According to HISS, Cd3Hg2Se2Te3 (space group R3m, No. 160) has a theoretical smallest direct gap of 0.787 eV and a hole mass (harmonic mean over directions) of 0.174 m_e.
According to PET-OMat-S (machine-learned potential), CdMg5Se3Te3 (space group Pmm2, No. 25) has a volume of 24.2 Å³/atom.
According to DFT-PBEsol, SrNiSn3 (space group I4mm) has a formation energy of -0.50 eV/atom.
According to DFT-HSE06, Zr2Co2Au (space group Immm) (remark: doubtful: it relaxed to a cell whose proportions differ from the given one's by over 8%; without LO-TO splitting) has a highest zone-center phonon of 313 cm-1.
According to DFT-PBEsol, Ti4MgC2P (space group P-6m2) (remark: without LO-TO splitting) has a highest zone-center phonon of 622 cm-1.
According to PET-OMat-S (machine-learned potential), AsGeTi (space group I4mm, No. 107) has an elastic constant C44 of 91.80 GPa, a Poisson's ratio (Hill average) of 0.195, a longitudinal speed of sound in a polycrystal of 5.629 km/s, a transverse speed of sound in a polycrystal of 3.466 km/s and an elastic Debye temperature of 447.6 K.
At the SevenNet-l3i5 (machine-learned potential) level, CsLaS2 (space group P63/mmc, No. 194) shows an elastic constant C44 of 14.60 GPa, a Poisson's ratio (Hill average) of 0.275, a longitudinal speed of sound in a polycrystal of 3.691 km/s, a transverse speed of sound in a polycrystal of 2.057 km/s and an elastic Debye temperature of 212.2 K.
According to DFT (LDA), N3Ta2V (space group P63/mmc, No. 194) has a density of states within about 0.4 eV of the Fermi level of 0.369 states/eV per atom.